Compound  Space group  System  Theory  Remark  Result
gas-phase reaction TaEtCl4 → TaCl4 + Et  -  -  a collision-limit estimate on PBE0-D3(BJ)  not checked against measurements  log10 of an upper bound on the high-pressure rate constant in s⁻¹ (200 °C) -3.1; log10 of an upper bound on the high-pressure rate constant in s⁻¹ (300 °C) 0.9; log10 of an upper bound on the high-pressure rate constant in s⁻¹ (400 °C) 3.7
gaseous RhCp(CO)(py)  -  name: carbonyl(cyclopentadienyl)(pyridine)rhodium  ωB97X-D3(BJ)  -  Hirshfeld charge on the Rh atom 0.17 e; Hirshfeld charge on the cyclopentadienyl ligand -0.21 e; Hirshfeld charge on the carbonyl ligand -0.17 e; Hirshfeld charge on the pyridine ligand 0.20 e
the gas-phase dissociation NMe2 → NMe + CH3  -  parent molecule: dimethylaminyl radical  r2SCAN-D4//ωB97X-D3(BJ)  not checked against measurements  bond dissociation energy at 0 K 2.87 eV
N_O in a-InGaZnO4 (cooling rate 270 K/ps)  -  -  DFT-r2SCAN  a learned potential made the glass; not checked against measurements, and a related check on crystals missed; the sites that gave a value needn't be typical  standard deviation over sites of the reaction energy of filling the O vacancy (from ½N2, charge 0 when empty and -1 when filled, Fermi level at the conduction band minimum) 0.53 eV; standard deviation over sites of the reaction energy of filling the O vacancy (from ½N2, charge +2 when empty and -1 when filled, Fermi level at the conduction band minimum) 0.86 eV
a free-standing (110) film of 10 cation layers cut from rock salt (Fm-3m) MgO  -  2×2 cell, with 5 H2O taken up on each face per 50 Å² cell  one-shot HSE06 on r2SCAN+rVV10 orbitals and geometries  the same calculation in r2SCAN+rVV10 missed its lab check  surface energy (mean of both faces, relative to the crystal and free H2O at 0 K) -0.48 J/m2; energy change from the bare film (per H2O taken up, negative if favorable) -1.790 eV
wurtzite GaN  P63mc  N on Ga's site, charge +3, spin 1/2, about Cs symmetry, nucleus: Ga with 4 N at 1.94 to 1.96 Å, 4.73 Å from the atom with the most spin, mean of 2 alike  DD-PBE0 on HSE06 geometries  -  net spin on the atom (in its Voronoi cell) 0.003 electrons
gaseous Al(OAc)2⁺  -  singlet, cation of: bis(acetato)aluminium  ωB97X-D3(BJ)  -  zero-point energy 2.873 eV
amorphous In-Ga-Zn-O (In:Ga:Zn = 1:1:2)  -  O atom (bonded to 1 In, 1 Ga and 1 Zn at 1.83 to 2.11 Å), pristine structure from quench run 2  LAK on r2SCAN geometries  such values missed their lab check; a learned potential made the glass  quadrupole coupling C_Q of ¹⁷O 5.54 MHz